vdW-DF-cx predicts that NaGaH4 (sodium gallium hydride) [F-43m, cubic] has an electron effective mass of 0.45 mₑ.
mBJ gives Cd2Be2S3Se [Amm2] an electron effective mass of 0.30 mₑ.
r2SCAN+D3(BJ)+SOC gives K2Li2TiSe4 (potassium lithium titanium selenide) [C222, orthorhombic] (remark: doubtful) an electron effective mass of 1.66 mₑ.
r2SCAN meta-GGA predicts that Y4Se3OF4 [I4mm] has an electron effective mass of 0.36 mₑ.
PBEsol+D3(BJ) gives ordered Mg0.75Zn0.25S0.5Te0.5 [Pmm2, orthorhombic] an electron effective mass of 0.18 mₑ.
r2SCAN meta-GGA predicts that BaAgO4 (barium silver oxide) [P-1, triclinic] has an electron effective mass of 2.21 mₑ.
mBEEF predicts that CaMgAsI [R-3m, rhombohedral] has an electron effective mass of 0.46 mₑ.
TM predicts that ordered Al0.6In0.4As [Imm2, orthorhombic] has an electron effective mass of 0.10 mₑ.
mTASK predicts that ordered Ge0.3Si0.7 [I-4m2, tetragonal] has an electron effective mass of 0.27 mₑ.
r2SCAN+D3(BJ)-ATM gives AgGeNO [Pmc21, orthorhombic] an electron effective mass of 0.41 mₑ.
r2SCAN meta-GGA predicts that CsGeSe3 [P-1, triclinic] has an electron effective mass of 0.54 mₑ.
SG4 predicts that CsInBr3 (cesium indium bromide) [Imm2, orthorhombic] has an electron effective mass of 1.21 mₑ.
DFT (PBEsol) gives AgBC4P3N [R3m, rhombohedral] an electron effective mass of 1.78 mₑ.
vdW-DF-cx gives Sc2InYN4 (scandium indium yttrium nitride) [R3m, rhombohedral] an electron effective mass of 0.41 mₑ.
r2SCAN meta-GGA gives CdSiF6 [Fm-3m, cubic] an electron effective mass of 0.57 mₑ.
DFT (PBEsol) predicts that ordered ZnGa0.5Al1.5O4 [R-3m, rhombohedral] has an electron effective mass of 0.32 mₑ.
DFT-LDA gives NaCaP (sodium calcium phosphide) [P-62m, hexagonal] an electron effective mass of 0.29 mₑ.
rVV10 predicts that LaScGeO5 [C2/c, monoclinic] has an electron effective mass of 0.49 mₑ.
rVV10 gives RbAlO2 (rubidium aluminum oxide) [I-42d, tetragonal] an electron effective mass of 0.37 mₑ.
DFT (PBEsol) gives Li2CdSiTe4 [I-42m] (remark: doubtful) an electron effective mass of 0.23 mₑ.
DFT (PBEsol) gives Rb2PbSe2O8 [R-3m, rhombohedral] an electron effective mass of 0.61 mₑ.
DFT (PBEsol) gives ordered KInSi0.5Ge1.5O6 [P1, triclinic] an electron effective mass of 0.35 mₑ.
DFT (PBEsol) gives LaPdAs (lanthanum palladium arsenide) [F-43m, cubic] an electron effective mass of 0.39 mₑ.
DFT (PBEsol) predicts that BeLi2SnS4 (beryllium lithium tin sulfide) [I-4, tetragonal] has an electron effective mass of 0.43 mₑ.
DFT (PBEsol) predicts that pseudocubic Si3P4 [P-43m] has an electron effective mass of 0.38 mₑ.
DFT (PBEsol) gives BaZrN2 [I-42d] an electron effective mass of 0.41 mₑ.
EV93 predicts that CdHe2SnF6 [Fm-3m, cubic] has an electron effective mass of 0.50 mₑ.
DFT (PBEsol) predicts that MgPb2S3 (magnesium lead sulfide) [Immm, orthorhombic] has an electron effective mass of 0.24 mₑ.
HLE16 predicts that Cs2ZnCl4 [I4/mmm] has an electron effective mass of 0.70 mₑ.
DFT (PBEsol) gives CsAuZnSe2 (cesium gold zinc selenide) [Cmme, orthorhombic] (remark: doubtful) an electron effective mass of 0.29 mₑ.
DFT-LDA predicts that Cd2MgSeTe2 [Imm2, orthorhombic] has an electron effective mass of 0.09 mₑ.
r2SCAN meta-GGA gives Ag2CuAsO4 [P1, triclinic] an electron effective mass of 1.11 mₑ.